Simulation summary

cubic Laves phase NbCo$_2$, ε_[001] = -3%, uniaxial by r2SCAN → mass per unit volume 9.535 g/cm^3, mean nearest-neighbour distance 2.458 Å, smallest first-neighbour distance of cobalt 2.335 Å, largest Co–ligand distance in the first coordination shell 2.382 Å, mean lateral strain ε$_{lat}$ 0.998 %
Ga2CuGeO5 in P3m1 by rev-vdW-DF2 → atomic volume 11 Å3/atom
KB$_2$SbO$_6$ in R$\bar{3}$ by SevenNet-0 (machine-learned potential) → minimum optical phonon frequency ω$_{min}$ at the Γ point (imaginary modes negative) 104.2 cm-1
HgZnSSe in R3m, (0001) biaxial strain, ε = -1.5% by PBEsol (remark: without LO-TO splitting) → highest optical phonon frequency at Γ 275 cm-1
Pt$_4$Cu$_3$Al in I4/mmm, +2% equibiaxial strain in (001), other strain components zero by AM05 → electronic DOS in a window of about ±0.2 eV centered on the Fermi energy 0.395 states/eV per atom
ScNb2Al4 in I4/mmm by PBEsol+U → electronic DOS in a window of about ±0.2 eV centered on the Fermi energy 0.475 states/eV per atom
Ni$_5$Cu in P$\bar{6}$m2 by WC → electronic DOS in a window of about ±0.2 eV centered on the Fermi energy 1.683 states/eV per atom, spin polarization P close to the Fermi level -77.55 %, largest atomic spin magnetic moment 0.667 Bohr magnetons
Hf$_2$RePt in P4/mmm by r2SCAN → atomic volume 18 Å3/atom
CdHg$_3$MgTe$_5$ in R3m, pressure: 4.5 GPa by HSE06 → atomic volume 32 Å3/atom
Ti2Ir7 in Fmmm by BEEF-vdW → electronic DOS in a window of about ±0.2 eV centered on the Fermi energy 1.046 states/eV per atom
Rb$_2$CaHgF$_6$ in Fm$\bar{3}$m by HSE06 → formation energy from the elements -2.8 eV atom⁻¹
Zr2Ni3Si4 in P-3m1 by r2SCAN → atomic volume 15 Å3/atom
C$_5$FeO$_5$ in C2/c, pressure: 2 GPa by TASK → effective mass of electrons 3.71 m₀
CoAl3 in P63/mmc, +1.5% uniaxial strain along [0001] by PBEsol → atomic volume 14 Å3/atom
V$_2$CrRh$_9$ in P4/mmm by MACE-MPA-0 (machine-learned potential) (remark: without LO-TO splitting) → highest optical phonon frequency at Γ 217 cm-1
MnGe$_2$ in I4/mmm by PBEsol → bulk modulus K 150 GPa
Zr$_2$InN in P6$_3$/mmc, ε_[0001] = -0.5%, uniaxial by r2SCAN+SOC → electronic DOS in a window of about ±0.2 eV centered on the Fermi energy 0.405 states/eV per atom, E(ε) − E(0) 0.205 meV per atom, uniaxial tensile stress (negative in compression) -0.870 GPa
Ga$_7$AlS$_8$ in P3m1, +2% equibiaxial strain in (0001), other strain components zero by HSE06+D3 → effective mass of electrons 0.65 m₀
Ti$_2$WMoCo$_8$ in P3m1 by r2SCAN (remark: doubtful) → magnetization M 1.0 μB/atom
CH2ClI in Pna21, at 4 GPa by PET-MAD-S 1.6+D3(BJ) (machine-learned potential) (remark: without LO-TO splitting) → highest optical phonon frequency at Γ 3211 cm-1
Rb$_4$Te$_3$Se in Pm, (001) biaxial strain, ε = -3% by r2SCAN → theoretical VBM–CBM gap 1.0 eV
BaVO$_2$H in P4/mmm by AM05 → atomic volume 12 Å3/atom
Lu$_2$ZnSi$_2$ in Immm by PBEsol → elastic Debye temperature θ$_D$ 344.1 K
MgZn$_3$S$_3$Te in P3m1, shear strain of +6.75% between the [0001] and [1$\bar{1}$00] directions by r2SCAN → direction-averaged hole mass m$_h$ (harmonic mean) 0.336 m₀, E(ε) − E(0) 6.379 meV per atom, shear stress σ$_s$ 1.260 GPa
Bi2O3 in P63mc by M08-HX → theoretical smallest valence-to-conduction band gap at the same k-point 5.387 eV [observed: Bi2O3 (β, tetragonal, P-421c): band gap 2.58 eV]
YCo in P63/mmc by HSE06 → formation energy from the elements -0.2 eV atom⁻¹
Ni$_3$Co$_7$ in C2/m by r2SCAN → magnetization M 1.5 μB/atom
LiNbO3-type zinc metagermanate in R3c, (11$\bar{2}$0) biaxial strain, ε = -2.4% by PET-OMat-S (machine-learned potential) → E(ε) − E(0) 12.36 meV per atom, average in-plane stress (tensile positive) -8.822 GPa
Ir$_2$PtPd in P4/mmm by HSE06 → formation energy from the elements 0.2 eV atom⁻¹
Cd3SiO in Imma by N12 (remark: doubtful: it includes the strain energy of another functional's geometry) → formation energy from the elements -0.1 eV atom⁻¹
MgCd2HgTe4 in P3m1, P3m1 order with 40% unlike pairs by LDA → total energy with respect to the P3m1 configuration with 20% unlike-atom pairs -0.798 meV per atom
Si$_2$CN$_4$ in Aea2, (010) biaxial strain, ε = -4.5% by HSE06 (remark: doubtful) → direction-averaged hole mass m$_h$ (harmonic mean) 1.852 m₀